First-principles data

B3LYP-D4/C-PCM run on HF pathway for Si–N cleavage of the SiO_xN_y model cluster Si(OSiH₃)₃-NHSiH₃ in water, 3 further explicit waters, etchant at 1 mol/L, associative path (remark: this method missed its lab check; ωB97M-V's Si-N barriers are far below those from measured etch rates) finished: Gibbs energy rise at 25 °C (between the two points that set ωB97M-V's barrier) = 66.0 kJ/mol
B3LYP-D4/C-PCM run on Si-Si cleavage reaction between F⁻(aq) and the Si(OH)₃-SiH₃ cluster model of silicon, 3 further explicit waters, etchant at 1 mol/L, associative path (remark: this method missed its lab check) finished: Gibbs energy rise at 25 °C (between the two points that set ωB97M-V's barrier) = 75.1 kJ/mol
B3LYP-D4/C-PCM run on aqueous cleavage of the Si-N bond of Si(NH2)2(OH)-NHSiH3 (a cluster model of silicon nitride) by H2O2 (keeping its O-O bond), 3 further explicit waters, etchant at 1 mol/L, associative path (remark: this method missed its lab check; ωB97M-V's Si-N barriers are far below those from measured etch rates) finished: Gibbs energy rise at 25 °C (between the two points that set ωB97M-V's barrier) = 59.9 kJ/mol
B3LYP-D4/C-PCM run on aqueous cleavage of the Si-O bond of SiH2(OH)-OSiH3 (a cluster model of hydrogen silsesquioxane) by water (helped by H3PO4), 3 further explicit waters, etchant at 1 mol/L, associative path (remark: this method missed its lab check) finished: Gibbs energy rise at 25 °C (between the two points that set ωB97M-V's barrier) = 73.8 kJ/mol
B3LYP-D4/C-PCM run on aqueous GeH₂(SiH₃)-SiH₃ + F⁻ reaction (Ge–Si cleavage, SiGe cluster model), 3 further explicit waters, etchant at 1 mol/L, direct path with no adduct (remark: this method missed its lab check; ωB97M-V's barriers for Ge and SiGe are far above those from measured etch rates) finished: Gibbs energy rise at 25 °C (between the two points that set ωB97M-V's barrier) = 187.2 kJ/mol
B3LYP-D4/C-PCM run on the aqueous oxidation of the Si-Ge bond of SiH2F-GeH3 (a cluster model of SiGe) by peracetic acid, 3 further explicit waters, etchant at 1 mol/L, multistep oxidation (remark: this method missed its lab check; ωB97M-V's barriers for Ge and SiGe are far above those from measured etch rates) finished: Gibbs energy rise at 25 °C (between the two points that set ωB97M-V's barrier) = 56.1 kJ/mol
B3LYP-D4/C-PCM run on the aqueous cleavage of the Si-N bond of Si(NH2)3-NH2 (a cluster model of silicon nitride) by HO2⁻ (keeping its O-O bond), 3 further explicit waters, etchant at 1 mol/L, associative path (remark: this method missed its lab check; ωB97M-V's Si-N barriers are far below those from measured etch rates) finished: Gibbs energy rise at 25 °C (between the two points that set ωB97M-V's barrier) = 54.3 kJ/mol
B3LYP-D4/C-PCM run on combined attack of HF and H₃O⁺ on a Si(OSiH₃)₂(OH)-OH cluster representing SiO₂ with Si–O bond rupture in aqueous medium, 3 further explicit waters, etchant at 1 mol/L, its parts already together, associative path (remark: this method missed its lab check) finished: Gibbs energy rise at 25 °C (between the two points that set ωB97M-V's barrier) = 72.6 kJ/mol
B3LYP-D4/C-PCM run on Si(OH)₃-NHSiH₃ + H₃PO₄ reaction in water (Si–N bond breaking, silicon nitride cluster model), 3 further explicit waters, etchant at 1 mol/L, associative path (remark: this method missed its lab check; ωB97M-V's Si-N barriers are far below those from measured etch rates) finished: Gibbs energy rise at 25 °C (between the two points that set ωB97M-V's barrier) = 34.0 kJ/mol
B3LYP-D4/C-PCM run on aqueous-phase scission of the tin–oxygen bond in Sn(OH)₃-OSn(OH)₃ (a molecular model for SnO₂) by the OH⁻ ion, 1 further explicit water, etchant at 1 mol/L, hydrolysis (remark: this method missed its lab check; the metal has fewer neighbors than in many solids, so may react far more easily than its film; the metal may hold too few waters; with so few waters the separated reactants lie too high, so the etchant seems too reactive; ωB97M-V's barriers on metals are below measured ones; forms with a further bridge, which can be much lower, were left out) finished: Gibbs energy rise at 25 °C (between the two points that set ωB97M-V's barrier) = 39.0 kJ/mol
B3LYP-D4/C-PCM run on the aqueous cleavage of the B-O bond of B(OH)2-OSi(OH)3 (a cluster model of borosilicate glass) by H3PO4, 3 further explicit waters, etchant at 1 mol/L, associative path (remark: this method missed its lab check) finished: Gibbs energy rise at 25 °C (between the two points that set ωB97M-V's barrier) = 48.6 kJ/mol
B3LYP-D4/C-PCM run on cleavage of the Si–O bond by H₃PO₄ in water for the SiF₃-OSi(OH)F₂ cluster model of SiO₂, 3 further explicit waters, etchant at 1 mol/L, associative path (remark: this method missed its lab check) finished: Gibbs energy rise at 25 °C (between the two points that set ωB97M-V's barrier) = 53.8 kJ/mol
B3LYP-D4/C-PCM run on the aqueous cleavage of the Si-O bond of SiF3-OSi(OH)F2 (a cluster model of SiO2) by HF2⁻, 3 further explicit waters, etchant at 1 mol/L, associative path (remark: this method missed its lab check) finished: Gibbs energy rise at 25 °C (between the two points that set ωB97M-V's barrier) = 19.3 kJ/mol
B3LYP-D4/C-PCM run on Si-H bond cleavage in SiH₂(GeH₃)-H (SiGe cluster model) by aqueous OH⁻, 3 further explicit waters, etchant at 1 mol/L, associative path (remark: this method missed its lab check) finished: Gibbs energy rise at 25 °C (between the two points that set ωB97M-V's barrier) = 92.1 kJ/mol
B3LYP-D4/C-PCM run on the aqueous cleavage of the Si-H bond of Si(OSiH3)3-H (a cluster model of silicon's native oxide) by HF2⁻ with NH4⁺, 3 further explicit waters, etchant at 1 mol/L, its parts already together, associative path (remark: this method missed its lab check) finished: Gibbs energy rise at 25 °C (between the two points that set ωB97M-V's barrier) = 98.0 kJ/mol
B3LYP-D4/C-PCM run on the aqueous cleavage of the Hf-O bond of HfF3-OSi(OH)3 (a cluster model of a silicate of Hf) by HF2⁻, 3 further explicit waters, etchant at 1 mol/L, a path on which the metal first binds the new group (remark: this method missed its lab check; the metal has fewer neighbors than in many solids, so may react far more easily than its film; the metal may hold too few waters; ωB97M-V's barriers on metals are below measured ones; forms with a further bridge, which can be much lower, were left out) finished: Gibbs energy rise at 25 °C (between the two points that set ωB97M-V's barrier) = 56.3 kJ/mol
B3LYP-D4/C-PCM run on Si-Si bond breaking by HF in the presence of H₃O⁺ in water for silicon modeled as a Si(SiH₃)(OH)₂-SiH₃ cluster, 3 further explicit waters, etchant at 1 mol/L, its parts already together, associative path (remark: this method missed its lab check) finished: Gibbs energy rise at 25 °C (between the two points that set ωB97M-V's barrier) = 102.4 kJ/mol
B3LYP-D4/C-PCM run on aqueous-phase silicon–nitrogen bond hydrolysis assisted by H₂SO₄ in silicon nitride modeled as the Si(NH₂)₃-NHSiH₃ cluster, 3 further explicit waters, etchant at 1 mol/L, its parts already together, associative path (remark: this method missed its lab check; probably overstates the barrier, as another protonated group would leave first; another path, with a much lower barrier, may be taken instead; ωB97M-V's Si-N barriers are far below those from measured etch rates) finished: Gibbs energy rise at 25 °C (between the two points that set ωB97M-V's barrier) = 40.7 kJ/mol
B3LYP-D4/C-PCM run on aqueous cleavage of the Sn-O bond of Sn(CH3)(OH)2-OSn(OH)2CH3 (a cluster model of a tin-oxo resist) by F⁻, 3 further explicit waters, etchant at 1 mol/L, a path on which the metal first binds the new group (remark: this method missed its lab check; the metal has fewer neighbors than in many solids, so may react far more easily than its film; the metal may hold too few waters; ωB97M-V's barriers on metals are below measured ones; forms with a further bridge, which can be much lower, were left out) finished: Gibbs energy rise at 25 °C (between the two points that set ωB97M-V's barrier) = 34.1 kJ/mol
B3LYP-D4/C-PCM run on oxidation of the Ge-Ge bond in the SiGe cluster model Ge(GeH₃)(SiH₃)(OH)-GeH₃ by aqueous H₂O₂, 3 further explicit waters, etchant at 1 mol/L, multistep oxidation (remark: this method missed its lab check; ωB97M-V's barriers for Ge and SiGe are far above those from measured etch rates) finished: Gibbs energy rise at 25 °C (between the two points that set ωB97M-V's barrier) = 139.5 kJ/mol
B3LYP-D4/C-PCM run on aqueous cleavage of the Si-N bond of Si(NH2)2-NH in the ring Si(NH2)2NH(SiH2NH)2 (a cluster model of silicon nitride) by F⁻, 3 further explicit waters, etchant at 1 mol/L, associative path (remark: this method missed its lab check; ωB97M-V's Si-N barriers are far below those from measured etch rates) finished: Gibbs energy rise at 25 °C (between the two points that set ωB97M-V's barrier) = 89.8 kJ/mol
B3LYP-D4/C-PCM run on the aqueous cleavage of the Si-N bond of Si(NH2)3-N(CH3)2 (a cluster model of SiCN) by HF2⁻, 3 further explicit waters, etchant at 1 mol/L, associative path (remark: this method missed its lab check; ωB97M-V's Si-N barriers are far below those from measured etch rates) finished: Gibbs energy rise at 25 °C (between the two points that set ωB97M-V's barrier) = 27.4 kJ/mol
B3LYP-D4/C-PCM run on aqueous cleavage of the Si-O bond of Si(OH)2-O in the ring Si(OH)2O(Si(OH)2O) (a cluster model of strained SiO2) by F⁻, 3 further explicit waters, etchant at 1 mol/L, associative path (remark: this method missed its lab check) finished: Gibbs energy rise at 25 °C (between the two points that set ωB97M-V's barrier) = 17.0 kJ/mol
B3LYP-D4/C-PCM run on HF-induced Si–Si bond scission in the silicon model cluster SiH(OH)₂–SiH₃ in the aqueous phase, 3 further explicit waters, etchant at 1 mol/L, associative path (remark: this method missed its lab check) finished: Gibbs energy rise at 25 °C (between the two points that set ωB97M-V's barrier) = 85.0 kJ/mol